Simulation summary

Q: What does r²SCAN+rVV10 give for the band of the symmetric Hf-Cl stretch of Cl bonded to Hf (one mode per cell) at the reacting site after the step Zn-O-H* + HfCl4 → Zn-O-HfCl3* + HCl (earlier: ZnMe2 binds at O-H and loses Me as CH4, then H2O replaces the grafted group's Me with OH, releasing CH4) on low-cristobalite SiO2(101) (single-silanol coverage: 4.9 nm⁻²) (1.6 nm² cell) (remark: such values missed their lab check in r2SCAN+rVV10; the product may have lower forms; less sure, as it couples to atoms that were held)?
A: The harmonic frequency is 364 cm^-1.